Relaxed structures from a DFT study of Hf on Si's site at the 90° Shockley partial in Si (Fd-3m)

They can include metastable forms and reference structures, such as a clean host or a free molecule. Learned potentials proposed many of the starting structures, and made any amorphous part.

The defect in the dipole's cell (HfSi575, charge -1, net moment 1 μB), relaxed in r2SCAN:
576
Lattice="18.8433 -18.9121 -0.0004 21.0148 18.9121 -0.0003 0 0 15.3992" pbc="T T T"
Si 16.568 -15.348 0.046
Si 16.465 -12.989 0.022
Si 23.087 -12.991 0.04
Si 18.678 -12.201 0.025
Si 25.258 -12.154 0.041
Si 11.932 -9.854 0.016
Si 25.23 -9.819 0
Si 7.475 -6.662 0.039
Si 9.705 -5.793 0.037
Si 31.834 -2.922 0.045
Si 35.376 2.76 0.041
Si 30.741 3.374 0.027
Si 30.725 5.788 0.022
Si 26.231 6.661 0.002
Si 32.955 6.66 0.024
Si 26.257 9.045 0.014
Si 28.495 9.85 0.024
Si 15.173 12.163 -0.002
Si 21.757 12.206 0.017
Si 17.349 12.994 0.008
Si 23.971 12.995 0.033
Si 17.262 15.344 0.033
Si 19.437 16.156 0.046
Si 21.011 -16.153 0.073
Si 9.695 -3.376 0.06
Si 5.072 -2.752 0.086
Si 37.993 -0.393 0.085
Si 2.49 0.401 0.134
Si 35.757 0.408 0.082
Si 8.647 2.899 0.127
Si 4.343 3.567 0.087
Si 23.877 15.355 0.062
Si 4.744 -0.395 0.227
Si 31.495 -0.625 0.268
Si 9.089 0.62 0.526
Si 29.392 -0.46 1.391
Si 11.354 0.63 1.428
Si 15.734 -0.396 1.709
Si 13.145 -3.476 1.826
Si 15.444 -2.743 1.831
Si 22.464 -0.395 1.829
Si 17.993 0.392 1.789
Si 18.283 2.742 1.835
Si 11.773 2.911 1.789
Si 13.986 3.602 1.814
Si 13.109 -13.013 1.949
Si 15.331 -12.206 1.943
Si 15.3 -9.837 1.917
Si 21.954 -9.839 1.923
Si 28.521 -9.785 1.884
Si 17.53 -9.054 1.914
Si 10.815 -9.031 1.944
Si 24.151 -9.025 1.92
Si 17.56 -6.691 1.881
Si 24.176 -6.679 1.893
Si 30.724 -6.737 1.898
Si 10.826 -6.626 1.95
Si 32.929 -5.991 1.931
Si 13.083 -5.857 1.876
Si 19.793 -5.902 1.884
Si 26.384 -5.892 1.875
Si 19.902 -3.542 1.854
Si 26.462 -3.547 1.87
Si 22.139 -2.741 1.864
Si 28.662 -2.732 1.886
Si 24.763 0.352 1.859
Si 25.01 2.708 1.885
Si 27.323 3.414 1.915
Si 20.521 3.544 1.859
Si 27.355 5.812 1.913
Si 14.049 5.942 1.854
Si 20.631 5.904 1.881
Si 29.605 6.616 1.944
Si 16.259 6.7 1.868
Si 22.866 6.692 1.898
Si 9.687 6.809 1.871
Si 16.284 9.042 1.894
Si 29.612 9.022 1.945
Si 22.899 9.056 1.919
Si 11.896 9.849 1.887
Si 18.481 9.848 1.907
Si 25.131 9.842 1.934
Si 18.448 12.2 1.93
Si 20.646 12.997 1.944
Si 17.707 -16.141 1.98
Si 19.901 -15.348 1.992
Si 19.794 -12.992 1.957
Si 21.991 -12.194 1.959
Si 6.319 -5.89 1.968
Si 32.896 -3.67 1.968
Si 6.246 -3.517 2.003
Si 35.024 -2.768 1.963
Si 8.466 -2.651 2.02
Si 34.764 -0.407 2.027
Si 39.061 0.413 2.013
Si 31.997 2.652 1.956
Si 5.439 2.769 2.025
Si 34.203 3.529 1.96
Si 7.567 3.664 2.038
Si 7.509 5.997 1.973
Si 25.107 12.214 1.957
Si 20.55 15.353 1.97
Si 22.744 16.149 1.991
Si 1.439 -0.4 2.055
Si 32.539 0.322 2.1
Si 5.803 0.42 2.186
Si 8.083 -0.313 2.381
Si 12.368 -0.305 3.424
Si 14.658 0.406 3.605
Si 12.022 -2.649 3.741
Si 19.085 -0.404 3.713
Si 21.346 0.396 3.736
Si 14.993 2.751 3.729
Si 10.772 3.762 3.739
Si 18.637 -9.848 3.845
Si 20.849 -9.06 3.844
Si 14.175 -9.045 3.839
Si 27.424 -9.027 3.811
Si 14.2 -6.666 3.805
Si 20.874 -6.708 3.814
Si 27.424 -6.703 3.808
Si 29.622 -5.964 3.814
Si 16.453 -5.902 3.801
Si 23.083 -5.914 3.816
Si 23.174 -3.574 3.793
Si 29.663 -3.633 3.813
Si 16.55 -3.539 3.762
Si 18.812 -2.754 3.772
Si 25.378 -2.793 3.793
Si 25.85 -0.513 3.773
Hf 28.599 -0.125 3.831
Si 28.499 2.583 3.833
Si 21.616 2.749 3.777
Si 17.216 3.538 3.759
Si 23.884 3.526 3.79
Si 17.323 5.895 3.791
Si 23.978 5.892 3.815
Si 10.779 6.068 3.782
Si 19.539 6.695 3.806
Si 26.235 6.655 3.827
Si 12.994 6.755 3.782
Si 12.996 9.079 3.803
Si 19.572 9.053 3.832
Si 15.204 9.825 3.823
Si 21.788 9.846 3.845
Si 15.18 12.153 3.847
Si 21.011 -16.152 3.928
Si 16.568 -15.348 3.901
Si 16.465 -12.99 3.874
Si 23.088 -12.989 3.891
Si 18.676 -12.205 3.877
Si 25.259 -12.15 3.891
Si 11.94 -9.845 3.866
Si 25.23 -9.814 3.851
Si 7.475 -6.663 3.888
Si 9.704 -5.793 3.887
Si 9.694 -3.376 3.91
Si 5.071 -2.751 3.94
Si 31.827 -2.846 3.867
Si 31.343 -0.544 3.919
Si 38.024 -0.391 3.944
Si 35.803 0.415 3.938
Si 35.377 2.76 3.896
Si 30.779 3.399 3.868
Si 4.343 3.569 3.94
Si 30.751 5.802 3.865
Si 32.97 6.674 3.872
Si 26.259 9.04 3.85
Si 28.496 9.849 3.869
Si 21.756 12.206 3.87
Si 17.353 12.992 3.858
Si 23.971 12.996 3.884
Si 17.271 15.342 3.883
Si 23.875 15.356 3.916
Si 19.444 16.156 3.899
Si 2.486 0.401 4.005
Si 8.646 2.899 3.976
Si 4.741 -0.394 4.088
Si 9.088 0.62 4.374
Si 11.355 0.63 5.277
Si 15.739 -0.396 5.553
Si 18 0.391 5.625
Si 24.671 0.365 5.625
Si 11.774 2.912 5.637
Si 28.52 -9.787 5.729
Si 17.556 -6.694 5.732
Si 24.169 -6.686 5.747
Si 30.724 -6.746 5.728
Si 13.083 -5.858 5.725
Si 19.788 -5.905 5.733
Si 26.377 -5.903 5.739
Si 26.445 -3.561 5.725
Si 13.146 -3.476 5.675
Si 19.893 -3.546 5.705
Si 28.648 -2.766 5.742
Si 15.445 -2.743 5.679
Si 22.127 -2.743 5.71
Si 22.405 -0.392 5.669
Si 18.285 2.74 5.679
Si 24.989 2.717 5.705
Si 20.523 3.542 5.699
Si 27.295 3.457 5.703
Si 13.987 3.601 5.661
Si 14.05 5.941 5.699
Si 20.633 5.902 5.727
Si 16.259 6.702 5.72
Si 22.868 6.69 5.738
Si 9.687 6.807 5.718
Si 16.281 9.046 5.749
Si 11.897 9.841 5.725
Si 17.698 -16.146 5.837
Si 19.895 -15.352 5.846
Si 13.102 -13.019 5.8
Si 19.79 -12.996 5.809
Si 15.325 -12.211 5.795
Si 21.987 -12.198 5.811
Si 15.297 -9.841 5.768
Si 21.95 -9.844 5.775
Si 17.526 -9.057 5.765
Si 10.815 -9.032 5.793
Si 24.146 -9.031 5.774
Si 10.826 -6.627 5.8
Si 32.924 -5.986 5.762
Si 6.32 -5.892 5.818
Si 32.888 -3.662 5.772
Si 35.017 -2.768 5.803
Si 34.725 -0.411 5.832
Si 32.486 0.307 5.79
Si 31.984 2.649 5.801
Si 34.193 3.522 5.819
Si 27.341 5.84 5.75
Si 7.51 5.996 5.822
Si 29.6 6.617 5.779
Si 29.611 9.023 5.792
Si 22.901 9.054 5.765
Si 18.479 9.849 5.759
Si 25.133 9.839 5.775
Si 18.444 12.203 5.786
Si 25.108 12.211 5.803
Si 20.642 12.999 5.798
Si 20.542 15.355 5.829
Si 22.738 16.149 5.848
Si 6.248 -3.519 5.853
Si 8.467 -2.652 5.87
Si 1.42 -0.402 5.927
Si 39.029 0.406 5.9
Si 5.442 2.768 5.876
Si 7.569 3.664 5.889
Si 5.809 0.42 6.039
Si 29.389 -0.514 6.248
Si 8.088 -0.313 6.232
Si 12.373 -0.305 7.272
Si 14.665 0.407 7.453
Si 29.647 -3.718 7.647
Si 16.544 -3.544 7.613
Si 23.185 -3.541 7.643
Si 18.803 -2.757 7.623
Si 25.405 -2.754 7.647
Si 12.024 -2.648 7.591
Si 31.364 -0.637 7.619
Si 19.063 -0.404 7.564
Si 25.624 -0.403 7.61
Si 21.311 0.401 7.584
Si 14.995 2.752 7.578
Si 21.606 2.751 7.624
Si 17.219 3.535 7.606
Si 23.873 3.532 7.625
Si 10.774 3.762 7.588
Si 17.325 5.891 7.639
Si 10.78 6.068 7.63
Si 12.997 6.751 7.628
Si 12.997 9.074 7.646
Si 16.454 -12.999 7.726
Si 23.085 -12.995 7.741
Si 18.669 -12.209 7.728
Si 25.256 -12.159 7.741
Si 11.926 -9.861 7.715
Si 18.635 -9.849 7.695
Si 25.225 -9.826 7.701
Si 14.165 -9.057 7.689
Si 20.849 -9.055 7.694
Si 27.421 -9.05 7.661
Si 7.476 -6.663 7.737
Si 14.193 -6.675 7.655
Si 20.876 -6.698 7.664
Si 27.418 -6.732 7.658
Si 29.628 -6.029 7.659
Si 16.446 -5.908 7.651
Si 23.088 -5.894 7.666
Si 9.706 -5.793 7.736
Si 31.809 -2.924 7.697
Si 27.84 0.378 7.701
Si 28.349 2.692 7.681
Si 30.711 3.358 7.705
Si 30.711 5.778 7.708
Si 23.973 5.898 7.66
Si 32.943 6.649 7.72
Si 19.54 6.693 7.654
Si 26.226 6.672 7.672
Si 19.573 9.052 7.68
Si 26.255 9.051 7.699
Si 15.197 9.841 7.674
Si 21.789 9.843 7.692
Si 28.496 9.849 7.718
Si 15.162 12.177 7.7
Si 21.757 12.204 7.719
Si 17.34 13 7.711
Si 23.972 12.993 7.731
Si 17.245 15.352 7.739
Si 21.011 -16.156 7.779
Si 16.551 -15.359 7.755
Si 9.697 -3.376 7.759
Si 5.072 -2.753 7.79
Si 37.928 -0.399 7.816
Si 35.653 0.385 7.821
Si 35.354 2.746 7.751
Si 8.649 2.899 7.826
Si 4.343 3.565 7.79
Si 23.877 15.353 7.765
Si 19.422 16.157 7.756
Si 4.746 -0.396 7.939
Si 2.491 0.399 7.858
Si 9.095 0.62 8.224
Si 11.361 0.631 9.126
Si 15.736 -0.396 9.407
Si 13.146 -3.477 9.525
Si 15.444 -2.743 9.531
Si 22.344 -0.387 9.53
Si 17.996 0.391 9.483
Si 24.576 0.416 9.528
Si 18.283 2.74 9.531
Si 11.777 2.913 9.487
Si 13.99 3.603 9.512
Si 13.074 -13.044 9.649
Si 15.304 -12.229 9.644
Si 15.286 -9.854 9.618
Si 21.944 -9.85 9.624
Si 28.519 -9.798 9.581
Si 17.518 -9.066 9.615
Si 10.813 -9.033 9.643
Si 24.139 -9.042 9.622
Si 30.729 -6.783 9.579
Si 17.55 -6.701 9.582
Si 24.155 -6.699 9.595
Si 10.826 -6.627 9.649
Si 32.905 -5.971 9.628
Si 13.082 -5.858 9.575
Si 19.782 -5.909 9.584
Si 26.359 -5.93 9.582
Si 26.425 -3.593 9.571
Si 19.887 -3.549 9.555
Si 28.639 -2.88 9.576
Si 22.119 -2.742 9.564
Si 28.802 -0.557 9.558
Si 24.946 2.757 9.571
Si 20.52 3.543 9.551
Si 27.24 3.521 9.594
Si 14.05 5.944 9.551
Si 20.631 5.903 9.578
Si 27.322 5.887 9.613
Si 29.594 6.617 9.636
Si 16.26 6.701 9.566
Si 22.866 6.691 9.589
Si 9.687 6.799 9.569
Si 16.281 9.044 9.593
Si 29.61 9.024 9.643
Si 22.9 9.055 9.614
Si 11.901 9.814 9.576
Si 18.479 9.849 9.607
Si 25.13 9.845 9.627
Si 18.441 12.204 9.632
Si 20.641 12.995 9.646
Si 17.696 -16.149 9.683
Si 19.892 -15.355 9.694
Si 19.786 -13 9.658
Si 21.983 -12.204 9.66
Si 6.321 -5.892 9.667
Si 32.846 -3.635 9.662
Si 6.25 -3.519 9.702
Si 34.978 -2.756 9.662
Si 8.47 -2.652 9.719
Si 34.475 -0.428 9.711
Si 32.061 0.252 9.743
Si 39.015 0.402 9.73
Si 31.901 2.637 9.651
Si 5.443 2.766 9.725
Si 34.147 3.489 9.663
Si 7.57 3.66 9.738
Si 7.509 5.992 9.672
Si 25.108 12.214 9.653
Si 20.54 15.352 9.674
Si 22.737 16.145 9.694
Si 1.411 -0.407 9.765
Si 5.816 0.419 9.887
Si 8.093 -0.313 10.081
Si 12.374 -0.304 11.124
Si 14.665 0.408 11.307
Si 12.024 -2.647 11.441
Si 19.058 -0.403 11.428
Si 27.828 0.366 11.413
Si 14.995 2.754 11.431
Si 10.775 3.761 11.439
Si 18.634 -9.851 11.544
Si 14.164 -9.057 11.539
Si 20.848 -9.056 11.544
Si 27.419 -9.054 11.51
Si 14.193 -6.675 11.505
Si 20.875 -6.699 11.514
Si 27.416 -6.736 11.505
Si 29.635 -6.064 11.503
Si 16.446 -5.907 11.502
Si 23.087 -5.896 11.516
Si 29.64 -3.766 11.498
Si 16.544 -3.543 11.464
Si 23.185 -3.541 11.492
Si 18.805 -2.756 11.477
Si 25.403 -2.752 11.489
Si 25.604 -0.397 11.451
Si 21.302 0.407 11.463
Si 28.345 2.685 11.513
Si 21.596 2.757 11.484
Si 17.221 3.536 11.46
Si 23.855 3.55 11.501
Si 17.325 5.893 11.49
Si 23.965 5.912 11.521
Si 10.78 6.066 11.482
Si 19.542 6.692 11.507
Si 26.215 6.694 11.538
Si 12.996 6.752 11.484
Si 12.996 9.074 11.507
Si 19.573 9.051 11.53
Si 15.199 9.832 11.519
Si 21.79 9.84 11.544
Si 15.166 12.164 11.541
Si 21.012 -16.156 11.624
Si 16.545 -15.361 11.596
Si 16.45 -13 11.572
Si 23.085 -12.996 11.59
Si 18.666 -12.211 11.575
Si 25.256 -12.161 11.591
Si 11.926 -9.861 11.565
Si 25.223 -9.828 11.55
Si 7.477 -6.662 11.588
Si 9.706 -5.792 11.586
Si 9.697 -3.375 11.609
Si 31.764 -2.885 11.607
Si 5.073 -2.754 11.637
Si 37.908 -0.401 11.629
Si 35.621 0.38 11.617
Si 35.344 2.745 11.589
Si 30.704 3.362 11.576
Si 4.343 3.564 11.638
Si 30.707 5.782 11.572
Si 32.941 6.65 11.573
Si 26.25 9.066 11.556
Si 28.495 9.851 11.57
Si 21.757 12.201 11.567
Si 17.339 13.001 11.556
Si 23.973 12.99 11.583
Si 17.243 15.355 11.582
Si 23.878 15.351 11.613
Si 19.421 16.157 11.596
Si 2.493 0.399 11.692
Si 8.65 2.898 11.676
Si 4.747 -0.397 11.782
Si 31.226 -0.609 11.868
Si 9.095 0.62 12.074
Si 11.36 0.631 12.977
Si 29.046 -0.606 13.075
Si 15.736 -0.396 13.263
Si 17.996 0.392 13.346
Si 11.776 2.913 13.339
Si 28.52 -9.793 13.432
Si 30.727 -6.762 13.447
Si 17.556 -6.696 13.432
Si 24.162 -6.695 13.443
Si 13.082 -5.858 13.425
Si 19.787 -5.905 13.435
Si 26.367 -5.924 13.428
Si 26.432 -3.587 13.413
Si 13.145 -3.476 13.376
Si 19.894 -3.546 13.407
Si 28.646 -2.888 13.4
Si 15.444 -2.743 13.382
Si 22.129 -2.74 13.417
Si 22.372 -0.388 13.394
Si 24.617 0.41 13.404
Si 18.283 2.741 13.387
Si 24.958 2.754 13.425
Si 20.521 3.543 13.415
Si 27.253 3.515 13.44
Si 13.989 3.603 13.364
Si 14.05 5.944 13.405
Si 20.631 5.902 13.434
Si 16.259 6.702 13.417
Si 9.688 6.803 13.419
Si 16.281 9.045 13.443
Si 11.899 9.83 13.437
Si 17.697 -16.147 13.524
Si 19.894 -15.354 13.538
Si 13.094 -13.022 13.499
Si 19.788 -12.998 13.505
Si 15.32 -12.214 13.493
Si 21.985 -12.201 13.508
Si 15.294 -9.843 13.467
Si 21.947 -9.847 13.473
Si 17.525 -9.059 13.464
Si 10.814 -9.031 13.494
Si 24.142 -9.038 13.471
Si 10.826 -6.626 13.5
Si 32.921 -5.993 13.471
Si 6.321 -5.892 13.518
Si 32.874 -3.668 13.501
Si 34.999 -2.766 13.516
Si 39.018 0.403 13.546
Si 31.959 2.663 13.515
Si 34.183 3.519 13.512
Si 27.327 5.883 13.459
Si 7.51 5.994 13.522
Si 29.595 6.623 13.494
Si 22.867 6.69 13.454
Si 29.61 9.027 13.496
Si 22.9 9.054 13.471
Si 18.479 9.849 13.455
Si 25.131 9.842 13.489
Si 18.442 12.204 13.477
Si 25.108 12.212 13.508
Si 20.642 12.997 13.492
Si 20.542 15.354 13.517
Si 22.738 16.147 13.538
Si 6.25 -3.519 13.551
Si 8.469 -2.652 13.568
Si 1.413 -0.404 13.594
Si 34.641 -0.414 13.597
Si 5.443 2.767 13.573
Si 7.569 3.662 13.587
Si 32.367 0.315 13.676
Si 5.814 0.42 13.733
Si 8.091 -0.313 13.929
Si 12.368 -0.305 14.975
Si 28.087 0.321 15.06
Si 14.659 0.407 15.158
Si 16.547 -3.542 15.314
Si 23.208 -3.53 15.342
Si 18.807 -2.755 15.327
Si 25.434 -2.737 15.334
Si 12.022 -2.648 15.291
Si 19.075 -0.403 15.283
Si 25.785 -0.397 15.262
Si 21.331 0.398 15.327
Si 21.613 2.75 15.34
Si 28.402 2.664 15.327
Si 14.993 2.752 15.281
Si 17.217 3.537 15.31
Si 10.773 3.762 15.289
Si 17.323 5.893 15.34
Si 10.779 6.068 15.334
Si 12.995 6.756 15.336
Si 18.642 -9.842 15.394
Si 14.169 -9.052 15.388
Si 20.856 -9.048 15.393
Si 27.426 -9.039 15.36
Si 14.196 -6.671 15.355
Si 20.886 -6.69 15.363
Si 27.428 -6.718 15.356
Si 29.633 -5.991 15.366
Si 16.449 -5.905 15.351
Si 23.101 -5.885 15.364
Si 29.653 -3.67 15.374
Si 23.882 3.526 15.371
Si 23.976 5.893 15.379
Si 19.539 6.695 15.357
Si 12.995 9.08 15.362
Si 19.572 9.053 15.379
Si 15.201 9.832 15.372
Si 21.788 9.845 15.395
